DFT (r2SCAN) predicts that Ag2Ti8N9 [P-3m1] has a mass density of 5.98 g/cm3, a decomposition energy (negative if stable) of 72 meV per atom, a cohesive energy (E$_{coh}$) of 6.15 eV per atom and a DOS at E$_{F}$ of 0.27 per eV per atom.

DFT (r2SCAN) predicts that trigonal Ni$_{3}$GeSi$_{5}$ [P$\bar{3}$m1] has a mass density of 5.35 g/cm3, a decomposition energy (negative if stable) of 37 meV per atom, a cohesive energy (E$_{coh}$) of 4.88 eV per atom and a DOS at E$_{F}$ of 0.28 per eV per atom.

r2SCAN+rVV10 predicts that trigonal MgYNaGe$_{2}$Se$_{6}$ [P312] has a cell volume per atom of 26.7 Å³ per atom.

HSE06+D3 gives K2AlAsS [Pbam] a computed smallest direct gap of 2.64 eV, a computed band gap with SOC of 2.64 eV, a mass density of 2.64 g/cm3 and a decomposition energy (negative if stable) of 28 meV per atom.

DFT (r2SCAN) predicts that hexagonal Nb$_{3}$LaO$_{6}$ [P6$_{3}$/mcm] has a rigidity modulus of 94 GPa and a Young's modulus (Y) of 238 GPa.

DFT (r2SCAN) predicts that orthorhombic HfMgAs$_{2}$ [Pnnm] has a rigidity modulus of 60 GPa and a Young's modulus (Y) of 148 GPa.

r2SCAN+rVV10 gives a (210) slab of cubic Ta$_{3}$Hf [Fm$\bar{3}$m] a γ$_{surf}$ of 2.68 J/m2.

DFT (r2SCAN) predicts that a (001) slab of tetragonal W$_{3}$Si$_{4}$ [I4/mmm] has a γ$_{surf}$ of 2.61 J/m2.

DFT (r2SCAN) predicts that orthorhombic VLuO$_{4}$ [Cmcm] has a magnetic moment of 0.00 μB per atom.

DFT (r2SCAN) predicts that triclinic CuLa$_{2}$Ca$_{2}$Sb$_{4}$S$_{12}$ [P1] has a cell volume per atom of 23.7 Å³ per atom.

DFT (r2SCAN) gives a (221) slab of cubic ZnHf [Pm$\bar{3}$m] a γ$_{surf}$ of 2.08 J/m2.

hybrid DFT (HSE06) gives monoclinic TaCu$_{2}$LiO$_{4}$ [C2/c] a computed bandgap energy of 3.45 eV.

DFT (r2SCAN) predicts that SrZrVGeO [P4/nmm] has a mass density of 6.16 g/cm3, a decomposition energy (negative if stable) of 144 meV per atom, a cohesive energy (E$_{coh}$) of 5.27 eV per atom and a DOS at E$_{F}$ of 0.64 per eV per atom.

DFT (r2SCAN) predicts that a (100) slab of orthorhombic IrRhSb [Pnma] has a γ$_{surf}$ of 1.02 J/m2.

DFT (r2SCAN) predicts that sulvanite-type TaCu$_{3}$Se$_{4}$ has a cell volume per atom of 22.7 Å³ per atom.

r2SCAN+U+rVV10 predicts that the (001) surface of W3MoO12 [P-1] has a valence band maximum below the vacuum level of 8.01 eV.